Computed values

- Au1 La2 Sb4 (P-4m2): r2SCAN+rVV10 magnitude of the Au quadrupole coupling constant 83.1 MHz, highest-frequency Au NQR line 41.6 MHz
- Mg2 Mn3 O8 (R3m): r2SCAN + SOC m_orb(Mn) for M ∥ c -0.014 Bohr magnetons
- Al3 N4 Y1 (Cm), nitrogen interstitial, under the most favorable growth conditions for the defect: r2SCAN with HSE06 band edges formation energy at the VBM for charge state +3 -0.34 eV, formation energy at the VBM for charge state +2 0.10 eV
- ZrTi2In (P4/mmm): r2SCAN + SOC magnetocrystalline anisotropy coefficient -0.63 MJ/m³, magnetic anisotropy ΔE -0.16 meV per magnetic atom
- monoclinic Bi2In4S9(001) on top of rhombohedral BiAlO3(11-20): r2SCAN+rVV10 with HSE06 band edges conduction band lineup (Bi2In4S9 measured from BiAlO3) -0.54 eV
- Ag5 Au1 Sc6 (Cmmm), 197Au Mössbauer spectrum: r²SCAN ΔEQ(Au) -0.14 mm/s, EFG Vzz (Au) -1.25 ×10²¹ V/m², Au quadrupolar asymmetry parameter ηQ 0.49
- Ir(110)–single-layer MoSe2 interface: r2SCAN+rVV10 change in E_vac after adding the 2D layer -0.441 eV
- cubic GeTe(100) on top of cubic SiC2N4(100): r2SCAN+rVV10 with HSE06 band edges valence band lineup (GeTe measured from SiC2N4) 3.31 eV, conduction band lineup (GeTe measured from SiC2N4) -1.99 eV